## non-crystalline Ga2O3, O atom (bonded to 3 Ga; 2.83 Å from the defect) at an O vacancy holding one H (charge -1; as H on metal; the missing O was bonded to 3 Ga; nearest metals Ga at 1.3 Å, Ga at 1.6 Å, Ga at 2.6 Å, Ga at 3.5 Å and Ga at 3.5 Å)
r2SCAN results
remark: such values missed their lab check; a learned potential made the glass; metals trap two of the electrons, and in HSE06 such forms are almost never as stable as charge +1
¹⁷O NMR quadrupolar coupling parameter C_Q: 5.40 MHz
EFG asymmetry parameter η: 0.23

## HfO2(-111) (monoclinic, fluorinated, F coverage 18.3 nm⁻²), surface Hf atom (bonded to 3 O and 4 F, and to O of the adsorbate; 2.2 Å below the adsorbate-free surface's top heavy atom) beside intact adsorbed RuO4, θ = 0.76 nm⁻²
HSE06 ΔSCF on r²SCAN+rVV10 geometries results
remark: its lab check passed, but had no case like this; the surface is metastable, as it has a lower form; its calibration, in a metal, may not carry over; a bond of the surface opens; less sure for a transition metal in a compound
Hf 4f7/2 BE (vs. E_vac of the adsorbate-free surface, one-point calibration to experiment): 24.95 eV

## L12 Al3Sc, Cd_Al
RPBE results
remark: not checked against measurements
trace of the relaxation volume tensor: 6.4 Å^3
lowest (most negative or least positive) strain derivative of the formation energy among defect orientations, (001) biaxial tension: -61 meV/%
biaxial strain coefficient of the defect formation energy ((001) plane, tensile positive), highest value over all orientations: -47 meV/%
dE_f/dε for uniaxial stress ∥ [100] (ε > 0 in tension, min. over orientations): -25 meV/%
maximum ∂E_form/∂ε over orientations, uniaxial tension along [100] with lateral relaxation: -14 meV/%

## freestanding ZrO2 membrane with (101) faces and 6 cation layers, derived from the tetragonal P42/nmc polymorph, indexed on a 3.6 × 3.6 × 5.2 Å cell, bare, doped with 1 Ti for Zr per 45 Å² cell, dopants in the middle layers
r²SCAN+rVV10 results
remark: not checked against measurements
avg. effective CN of Ti: 4.1
mean Ti bond distance: 1.893 Å
mean Bader charge q_B of titanium: 2.31 e
mean bond-vector change far from the dopant atoms: 0.07 Å

## ZrSi2 [Cmcm, no. 63], (010) single crystal, in-plane transport perpendicular to [001], fully diffuse surface scattering (p = 0)
r²SCAN + a Boltzmann size-effect model results
remark: not checked against measurements; its bulk resistivity comes from a calculation that missed its lab check
295 K resistivity of a square nanowire, 5 nm × 5 nm cross-section: 57.3 micro-ohm cm
295 K resistivity of a square nanowire, 10 nm × 10 nm cross-section: 35.9 micro-ohm cm
295 K resistivity of a square nanowire, 20 nm × 20 nm cross-section: 24.8 micro-ohm cm

## O vacancy in a TaN(001)/amorphous HfO2/TaN(001) stack, in a-HfO2, 3.8 Å from the outermost atomic plane of the electrode at interface 1, coordinated by 3 Hf, 8.0×10¹³ cm⁻²
HSE06 results
remark: one site in one model; only its sign was checked against measurements
change in the barrier to electrons at the gate electrode (positive when the effective work function goes up): -0.05 eV

## Cu [Fm-3m, no. 225], cleavage along the (210) plane, split where the atomic layer spacing is 0.80 Å
r2SCAN results
cohesive stress at a rigid separation of 0.15 Å: 12.3 GPa
cohesive stress at a rigid separation of 0.3 Å: 18.9 GPa
cohesive stress at a rigid separation of 0.45 Å: 21.9 GPa
cohesive stress at a rigid separation of 0.6 Å: 22.9 GPa
cohesive stress at a rigid separation of 0.8 Å: 22.1 GPa
cohesive stress at a rigid separation of 1.05 Å: 19.4 GPa

## Ru(0001) with one hcp-bound O atom per four top-layer Ru atoms (2×2 periodicity), surface Ru atom (bonded to O and 9 Ru, and to Cl of the adsorbate; 1.1 Å below the adsorbate-free surface's top heavy atom; one of 2 alike) beside reacted MoCl5 (split into Cl4Mo (on Ru) and Cl (on Ru)), θ = 0.99 nm⁻²
r²SCAN ΔSCF on r²SCAN+rVV10 geometries results
remark: its lab check passed, but had no case like this; other products may be lower
Ru 3d5/2 core-level binding energy (CLBE, Fermi-level reference, aligned to one measured peak): 280.19 eV
ΔBE(Ru 3d5/2) vs. the substrate peak: 0.19 eV
Ru 3d5/2 BE shift from the substrate line (initial-state part only): 0.24 eV
final-state contribution to the Ru 3d5/2 core-level shift relative to the substrate peak: -0.05 eV